DFT results

At the DFT-r2SCAN level, trigonal Ac<sub>3</sub>Cu<sub>2</sub>AlO<sub>9</sub> (P-3m1) shows a heat of formation of -2.7 eV/atom.
At the r2SCAN+rVV10 level, monoclinic C<sub>2</sub>H<sub>8</sub>N<sub>6</sub>NiS<sub>2</sub> (P2<sub>1</sub>/c) shows a distance between the nearest nitrogen and hydrogen atoms of 1.01 Å, a distance between the nearest carbon and nitrogen atoms of 1.30 Å, a distance between the nearest carbon and sulfur atoms of 1.76 Å and a distance between the nearest nickel and nitrogen atoms of 1.90 Å.
According to DFT-HSE06, rhombohedral LiBePO<sub>4</sub> (R3) has a calculated bandgap of 8.3 eV.
According to r2SCAN+rVV10, monoclinic C<sub>14</sub>H<sub>12</sub>Cl<sub>2</sub>Cu<sub>2</sub>N<sub>6</sub> (C2/c) has an electron density-of-states effective mass of 5.4 mₑ, an effective density of states in the conduction band at 300 K of 3.2e+20 per cm³, a ΔE to next CB of 0.04 eV, a hole mass of 38 mₑ, an effective hole mass for density of states calculations of 23 mₑ and a 300 K effective density of valence-band states N<sub>V</sub> of 2.7e+21 per cm³.
At the r2SCAN+rVV10 level, rhombohedral Tl<sub>8</sub>HgS<sub>4</sub> (R-3m) shows an electron occupation of the 6s subshell per thallium atom of 1.8, a mean energy of the filled thallium 6s states measured from the Fermi level of -5.47 eV, an electron occupation of the 6p subshell per thallium atom of 1.1, an electron occupation of the 5d subshell per mercury atom of 9.9, a mean energy of the filled mercury 5d states measured from the Fermi level of -7.56 eV and an electron occupation of the 3p subshell per sulfur atom of 4.6.
According to r2SCAN + SOC, C8H5NO6 (C2/c) has an electronic band gap at the r2SCAN+SOC level of 3.56 eV.
According to r2SCAN+rVV10, RbCuInCl6 (C2) has an electron band mass of 11.00 mₑ.
According to DFT-r2SCAN, rhombohedral Fr<sub>6</sub>PbF<sub>8</sub> (R-3) has a principal component of the electric field gradient at the francium site of -8.47 ×10²¹ V/m², a francium electric field gradient (EFG) asymmetry parameter of 0.97, a principal component of the electric field gradient at the lead site of 0.98 ×10²¹ V/m² and a lead electric field gradient (EFG) asymmetry parameter of 0.00.
At the DFT-r2SCAN level, La2TiCuAs2O2 (P-4m2) shows a shear modulus G of 44.9 GPa, an elastic modulus of 114 GPa, a Poisson's ratio of 0.28, a volumetric mass density of 6.26 g/cm3, an inverse volume compressibility of 83.3 GPa and an A<sub>U</sub> of 0.41.
According to DFT-HSE06, orthorhombic Cs<sub>2</sub>Mn<sub>3</sub>Se<sub>4</sub> (Ibam) has a calculated minimum direct energy gap of 3.36 eV.
At the r2SCAN+U+rVV10 level, monoclinic Co(H<sub>2</sub>PO<sub>4</sub>)<sub>2</sub>·2H<sub>2</sub>O (P2<sub>1</sub>/c) shows an average QTAIM charge of Co of 1.51 e, an average QTAIM charge of H of 0.66 e, an average QTAIM charge of P of 3.88 e and an average QTAIM charge of O of -1.46 e.
At the r2SCAN+rVV10 level, triclinic C<sub>14</sub>H<sub>15</sub>ClN<sub>2</sub>O (P-1) shows an average Bader volume per C atom of 9.9 Å³, an average Bader volume per H atom of 5.3 Å³, an average Bader volume per O atom of 17.0 Å³, an average Bader volume per N atom of 14.7 Å³ and an average Bader volume per Cl atom of 35.1 Å³.
According to DFT-r2SCAN, orthorhombic EuPdIn<sub>4</sub> (Cmcm) has an electron occupation of the 5s subshell per indium atom of 1.1, a mean energy of the filled indium 5s states measured from the Fermi level of -5.53 eV, an electron occupation of the 5p subshell per indium atom of 1.9 and a mean energy of the filled indium 5p states measured from the Fermi level of -2.96 eV.
According to DFT-r2SCAN, Na2LiBiMg2O6 (C2/m) has a principal component of the electric field gradient at the magnesium site of 0.65 ×10²¹ V/m², a magnesium electric field gradient (EFG) asymmetry parameter of 0.65, a magnitude of the Mg quadrupole coupling constant of 3.12 MHz and a highest-frequency Mg NQR line of 0.875 MHz.
At the r2SCAN+U level, monoclinic AgZnNiF<sub>6</sub> (C2/c) shows an average Bader volume per Ag atom of 15.7 Å³, an average Bader volume per Zn atom of 8.6 Å³, an average Bader volume per Ni atom of 8.6 Å³ and an average Bader volume per F atom of 13.4 Å³.
According to r2SCAN+rVV10, Ba8As5Se (I-4) has an electron occupation of the 4p subshell per selenium atom of 5.4 and a mean energy of the filled selenium 4p states measured from the Fermi level of -2.28 eV.